First-principles data

According to LAK on r2SCAN geometries, Zn2SnO4 (P4122) with 12.5% Hf substitution for Sn (1.5×10²¹ cm⁻³) (periodic array of neutral dopants, at the undoped r2SCAN lattice, no spin-orbit coupling) (remark: not checked against measurements) has a band velocity relative to the undoped band's (corrected for the array's band folding, conduction band, at the level that one electron per dopant would reach) of 0.99, a spectral weight kept by the unfolded band (conduction band, at the level that one electron per dopant would reach) of 96 %, a share of the band on Hf (conduction band, at the level that one electron per dopant would reach) of 0.8 % and a share of the band on the replaced atom before doping (conduction band, at the level that one electron per dopant would reach) of 2.8 %. According to HSE06 ΔSCF on r2SCAN+rVV10 geometries, a Cl atom (in Cl5Si2; bonded to Si, and to Hf of the surface) of the adsorbed product of the step O-H* + Si2Cl6 → O-Si(SiCl3)Cl2* + HCl (SiCl3 = trichlorosilyl) on hydroxylated (001) surface of monoclinic HfO2 with 7.6 bridging OH groups per nm² (coverage 0.95 per nm²) (remark: not checked against measurements; the product may have lower forms) has a core-level Cl 2p3/2 binding-energy shift (relative to Cl bonded to Si in gaseous Si2Cl6) of -1.80 eV. At the harmonic transition-state theory on rev-vdW-DF2 level, the reaction IrCl(CO)3* → IrCl(CO)2* + CO* on Si-terminated IrSi(011) (axes b < a < c) precovered with 7.6 Si per nm² (1.57 nm² cell) (remark: this method missed its lab check on clean surfaces' barriers; only an estimate, as no saddle converged; may be too fast, as any rise to the separated fragments isn't counted) shows a log10 of the reaction probability per collision from the gas (300 °C) of 0.0. At the optB88-vdW//rev-vdW-DF2 level, N2O* decomposition to NO* + N* over Mo(110) in the presence of coadsorbed ethylcyclopentadienyl (EtCp) at 2.3 nm⁻² (1.75 nm² cell) (remark: the same calculation in rev-vdW-DF2 missed its lab check on clean surfaces' barriers; the clean surface's cell may differ in width; the clean surface's value is doubtful) shows an energy of the transition state less that on the clean surface, both relative to the gas of -0.29 eV. According to HSE06, Sc replacing Sn (ScSn) in rutile SnO2 (charge +1, spin 1, about C2v symmetry, nucleus: Sn with 6 O at 2.04 to 2.07 Å, 4.73 Å from the atom with the most spin, mean of 2 alike) (remark: the isotropic part lacks core polarization) has a principal ¹¹⁹Sn hyperfine value (smallest in size) of 5.49 MHz, a principal ¹¹⁹Sn hyperfine value (middle in size) of 5.61 MHz and a principal ¹¹⁹Sn hyperfine value (largest in size) of 5.79 MHz. At the PBE0-D3(BJ)/SMD//B3LYP-D4 level, the Y-O bond-breaking reaction in wet etching of Y silicate by aqueous H3PO4 (cluster model Y(OH)2(H2O)-OSi(OH)3) (3 further explicit waters, etchant at 1 mol/L, a path on which the metal first binds the new group) (remark: this method missed its lab check; includes the metal's uptake of water; the metal may hold too few waters; forms with a further bridge, which can be much lower, were left out) shows a Gibbs energy of the product complex relative to the separated reactants (25 °C) of -118.0 kJ/mol. At the r2SCAN+rVV10 level, the ligand transfer F* + Ga(CH3)3 → CH3* + GaF(CH3)2, which hands CH3 to a top Sn atom (originally bonded to 6 F) on SnF4(001) (1.65 nm² cell) (remark: this method missed its lab check on barriers; its electronic state is in doubt) shows an activation barrier (from the adsorbed state) of 0.41 eV. According to r2SCAN, the Au-Al pair (AuSi–AlSi) in Si (in its lowest form at each charge) has a relaxation volume (charge +1, Fermi level at the valence band top) of 7.4 Å³, a relaxation volume (charge +1, Fermi level at the conduction band bottom) of 4.6 Å³, a slope of the formation energy with tensile biaxial strain in the (001) plane (charge +1, Fermi level at the valence band top, minimum over orientations) of -92 meV/%, a slope of the formation energy with tensile biaxial strain in the (001) plane (charge +1, Fermi level at the valence band top, maximum over orientations) of -40 meV/%, a slope of the formation energy with tensile strain under uniaxial stress along [110] (charge +1, Fermi level at the valence band top, minimum over orientations) of -97 meV/% and a slope of the formation energy with tensile strain under uniaxial stress along [110] (charge +1, Fermi level at the valence band top, maximum over orientations) of 11 meV/%. According to RPBE//rev-vdW-DF2, Si3H8 adsorbate on tetragonal MoSi2(112) (Si termination) precovered with N(CH3)2 at 4.0 nm⁻² (1.24 nm² cell) (remark: the same calculation in rev-vdW-DF2 missed its lab check on clean surfaces) has an adsorption energy (negative if bound) of 0.35 eV and a change in adsorption energy from the clean surface (positive if weaker) of 0.07 eV. At the r2SCAN level, interstitial Li at the C core of the basal 30° Shockley partial in SiC (P63mc) (4H polytype, Burgers vector 1/3⟨1-100⟩, line along ⟨11-20⟩, glide plane (0001), core structure: glide set, with its core atoms paired along the line, one defect per 12.3 Å of line) shows a distance from Li to its nearest atom (at the core, charge +1) of 2.15 Å, a Löwdin charge of Li (at the core, charge +1) of 0.80 e, a distance of its best site from the core's centre (charge +1) of 0.7 Å and an excess Voronoi volume of its best site in the clean core (charge +1) of 1.5 %. At the r2SCAN level, a Zn atom (bonded to 5 O; 3.77 Å from the defect) at an O vacancy with one H 3.7 Å away (charge +1; as H on metal; the missing O was bonded to 3 In and 1 Zn; the metals nearest to the vacant site are Zn at 1.6 Å, In at 2.1 Å, In at 2.6 Å, Zn at 3.0 Å and In at 3.0 Å) in non-crystalline In–Ga–Zn oxide with [In]:[Ga]:[Zn] = 5:1:3 (remark: such values missed their lab check; a learned potential made the glass) shows a quadrupole coupling C_Q of ⁶⁷Zn of 16.8 MHz and a field-gradient asymmetry η of 0.77. According to HSE06, interstitial H in the near-interface region of a pseudomorphic Al0.5Ga0.5N/GaN(0001) heterostructure (2.6 Å into the Al0.5Ga0.5N from interface 2, the N face, (000-1), of GaN against Al0.5Ga0.5N, bonded to 1 Ga + 1 N at charge +1, bonded to 1 Al + 2 Ga at charge -1) (remark: one site in one model; a metastable level; this method missed its lab check) has a transition level above valence band of GaN (0/-1) of 1.78 eV, a transition level below conduction band of GaN (0/-1) of 1.43 eV, a transition level above valence band of Al0.5Ga0.5N (0/-1) of 2.18 eV and a transition level below conduction band of Al0.5Ga0.5N (0/-1) of 1.97 eV. According to HSE06, the N_O centre near the interface of Al2O3-capped GaN(0001) (1.1 Å into the amorphous Al2O3 from interface 1, the Ga face, (0001), of GaN against Al2O3, at a site bonded to 2 Al + 1 Ga) (remark: one site in one model; this method missed its lab check) has an isotropic N-14 hyperfine coupling of the atom with the most spin (charge state 0) of 28.8 MHz. At the DD-RSH-CAM level, Ba replacing Li (BaLi) in trigonal LiNbO3 (remark: this method missed its lab check) shows a transition level above valence band (+1/0) of 5.21 eV and a transition level below conduction band (+1/0) of 0.99 eV. According to PBEsol, rock-salt MgO with 4 Be for Mg in 16 formula units (one quasi-random cell, (111) film clamped to the lattice of NbN, space group P1, pseudocubic axes a ≤ b ≤ c) (remark: not checked against measurements; the rock-salt cell is probably only metastable; the rock-salt cell is far from its ideal form; for one orientation of the dopants; the film keeps a shear from its dopants' order; includes local shifts around the defects) has an ionic polarization from formal charges of 26.0 μC/cm². According to HSE06, O on N's site with added H near the interface of pseudomorphic Al0.25Ga0.75N on GaN(0001) (3.4 Å into the Al0.25Ga0.75N from interface 1, the Ga face, (0001), of GaN against Al0.25Ga0.75N) (remark: one site in one model; this method missed its lab check) has an isotropic Ga-69 hyperfine coupling of the atom with the most spin (charge state +1) of 1340.4 MHz. At the HSE06 on r2SCAN geometries level, a Ga atom (bonded to 5 O; 3.60 Å from the defect) at an O vacancy (charge 0; the missing O was bonded to 2 In and 1 Zn; nearest metals In at 2.0 Å, Zn at 2.3 Å, In at 2.6 Å, Zn at 2.6 Å and In at 3.0 Å) in non-crystalline In–Ga–Zn oxide with [In]:[Ga]:[Zn] = 2:1:3 (remark: such values missed their lab check; a learned potential made the glass; it may ionize in a larger cell) shows a quadrupole coupling C_Q of ⁷¹Ga of -12.7 MHz. At the r2SCAN+rVV10 level, one HF molecule in bond-switching model of amorphous SiO2 at normal density (at one cell's lowest site, centred 2.6 Å from the nearest atom of the undisturbed glass, closest contact H to O 1.66 Å) (remark: not checked against measurements; the glass is a bond-switching model) shows a solution energy (from the free gas, negative if bound) of -0.63 eV and a zero-point correction to the solution energy of 0.07 eV. According to r2SCAN on r2SCAN+rVV10 geometries, one H2 molecule in amorphous La2Si2O7 (at one cell's lowest site, centred 2.7 Å from the nearest atom of the undisturbed glass, closest contact H to O 2.48 Å) (remark: not checked against measurements; a learned potential made the glass) has a solution energy (from the free gas, negative if bound) of 0.01 eV. According to harmonic transition-state theory on RPBE//rev-vdW-DF2, the reaction cyclo[CCCHCHCHCH]* → cyclo[CCCCHCHCH]* + H* on Si-terminated tetragonal WSi2(112) precovered with 14.5 Si per nm² (1.24 nm² cell) (remark: the surface itself rearranges; an adsorbed state may be short-lived; the barrier may be far too high, as the path may not begin at the reactant's lowest pose; the search may have missed a lower arrangement of the layer) has a log10 of the forward rate constant in s⁻¹ (200 °C) of -12.2, a log10 of the forward rate constant in s⁻¹ (300 °C) of -7.9 and a log10 of the forward rate constant in s⁻¹ (400 °C) of -4.8. According to r2SCAN + harmonic transition-state theory, a Si dangling bond backed by two O and one Si near the SiO2/Si(111) interface (1.4 Å into the amorphous SiO2 from interface 1, total charge +1, reaction: Si-H + H in a bond of the channel → bare Si + H2) (remark: one path at one site in one model; only H's modes are counted; no tunnelling; the same calculation in HSE06 missed its lab check) has a kinetic isotope effect on the reverse rate, hydrogen over deuterium (at 125 °C) of 3.6 and a kinetic isotope effect on the reverse rate, hydrogen over deuterium (at 400 °C) of 2.6. At the r2SCAN level, a Ga atom (bonded to 5 O at 1.86 to 2.13 Å) in Ga2O3 with an amorphous structure (defect-free, quenched sample 7) (remark: such values missed their lab check; a learned potential made the glass) shows a quadrupole coupling C_Q of ⁷¹Ga of 11.7 MHz and a field-gradient asymmetry η of 0.60. At the r2SCAN level, an In atom (bonded to 5 O; to 6 O without the defect; 2.55 Å from the defect) at an O vacancy holding one H (charge -1; as H on metal; the missing O was bonded to 3 In and 1 Zn; nearest metals In at 1.9 Å, In at 2.1 Å, In at 2.6 Å, Zn at 2.7 Å and In at 2.9 Å) in indium zinc oxide (amorphous, 2 In per 1 Zn) (remark: not checked against measurements; a learned potential made the glass; it may ionize in a larger cell; metals trap two of the electrons, and in HSE06 such forms are almost never as stable as charge +1; without the cell's charged background, about 0.2 eV higher per unit of positive charge; with the core hole its sign may differ) shows an initial-state In 1s binding-energy shift (relative to its element's mean in the defect-free film) of 0.59 eV and an initial-state In 1s binding-energy shift (relative to the same atom without the defect) of 0.31 eV. At the r2SCAN level, a Zn atom (with a share of the trapped electrons; neighbours O at 1.92, 1.95 and 2.33 Å; nearest metal In at 2.51 Å; 2.68 Å from the defect) at interstitial H (charge -1; as a hydroxyl; nearest metals Zn at 2.5 Å, Zn at 2.6 Å, Zn at 2.7 Å, Zn at 2.7 Å and In at 2.9 Å) in indium zinc oxide (amorphous, 1 In per 3 Zn) (remark: such values missed their lab check; a learned potential made the glass; it may ionize in a larger cell; metals trap two of the electrons, and in HSE06 such forms are almost never as stable as charge +1; includes a lasting rearrangement of the glass) shows a quadrupole coupling C_Q of ⁶⁷Zn of 30.7 MHz and a field-gradient asymmetry η of 0.47.